PBEsol predicts that RuCo2CuAl4 in R-3m has a density of states within about 0.2 eV of the Fermi level of 0.695 states/eV per atom. PBEsol gives Sc₄Pd₂AgIn in R3̄m, No. 166 ((112̄0) biaxial strain, ε∥ = +1%, ε⊥ = 0) a density of states within about 0.2 eV of the Fermi level of 0.730 states/eV per atom, an energy relative to the unstrained cell of 2.422 meV/atom and a mean in-plane stress, positive in tension of 2.141 GPa. r2SCAN gives Ti4Ga3Al in Pmm2 a density of states within about 0.2 eV of the Fermi level of 0.701 states/eV per atom. HSE06 predicts that Fe₃GaCd₂ in P4/mmm, No. 123 (in the unit cell of Fe₃GaAl₂) (remark: doubtful) has a density of states within about 0.2 eV of the Fermi level of 0.273 states/eV per atom and a spin polarisation near the Fermi level of -24.64 %. MS0 gives Zr₃AlN in Cmcm, No. 63 (+3% strain applied along the [001] axis) a density of states within about 0.2 eV of the Fermi level of 0.527 states/eV per atom. LDA gives Ti2CoPd2Si4 in P-3m1 (-0.8% uniaxial strain along [11-20]) a density of states within about 0.2 eV of the Fermi level of 0.573 states/eV per atom, an energy relative to the unstrained cell of 0.460 meV/atom and a uniaxial stress, positive in tension of -1.179 GPa. r²SCAN-L predicts that HfPd₈ in I4/mmm, No. 139 (+1% strain applied along the [001] axis) has a density of states within about 0.2 eV of the Fermi level of 0.929 states/eV per atom. HSE06 predicts that CrMoC₂ in P6̄m2, No. 187 has a density of states within about 0.2 eV of the Fermi level of 0.208 states/eV per atom, a mean Fermi velocity of 4.507 10⁵ m/s, a shear modulus (Hill average) of 266.1 GPa, a Young's modulus (Hill average) of 649.8 GPa, an elastic constant C11 of 667.9 GPa and an elastic constant C12 of 234.2 GPa. PBEsol gives WAlGe in I4mm, No. 107 a density of states within about 0.2 eV of the Fermi level of 0.468 states/eV per atom and a mean Fermi velocity of 3.748 10⁵ m/s. mBEEF gives GaSnBi in I4mm (+1% biaxial strain in the (100) plane, other dimensions held) a density of states within about 0.2 eV of the Fermi level of 0.497 states/eV per atom and a mean Fermi velocity of 11.02 10⁵ m/s. PBEsol gives CsRbNbCl₄Br₂ in I4̄m2, No. 119 (-3% strain applied along the [001] axis) a density of states within about 0.2 eV of the Fermi level of 1.100 states/eV per atom, an energy relative to the unstrained cell of 1.197 meV/atom and a uniaxial stress, positive in tension of -0.375 GPa. PBEsol predicts that CuNi2AuIn2 in Cmmm (-3% uniaxial strain along [001]) has a density of states within about 0.2 eV of the Fermi level of 0.495 states/eV per atom, an energy relative to the unstrained cell of 5.701 meV/atom and a uniaxial stress, positive in tension of -1.582 GPa. PBEsol predicts that YScSb in P4/nmm, No. 129 has a density of states within about 0.2 eV of the Fermi level of 0.867 states/eV per atom, a shear modulus (Hill average) of 44.68 GPa, a Young's modulus (Hill average) of 112.1 GPa, an elastic constant C11 of 118.4 GPa, an elastic constant C12 of 61.11 GPa and an elastic constant C13 of 42.34 GPa. PBEsol gives PdS in P63/mmc (-2% biaxial strain in the (0001) plane) a density of states within about 0.2 eV of the Fermi level of 0.485 states/eV per atom, an energy relative to the unstrained cell of 6.269 meV/atom and a mean in-plane stress, positive in tension of -3.141 GPa. HISS gives Ni₅S in P1̄, No. 2 (in the unit cell of Pd₅S) (remark: doubtful: the cells may differ in a second way, such as a distortion that only some of them made, so their differences needn't come from the stated change) a density of states within about 0.2 eV of the Fermi level of 0.193 states/eV per atom, a spin polarisation near the Fermi level of -1.92 % and a largest spin moment on one atom of 0.962 μB. HSE12 predicts that Ru2CoNiAl4 in P4mm has a density of states within about 0.2 eV of the Fermi level of 0.210 states/eV per atom.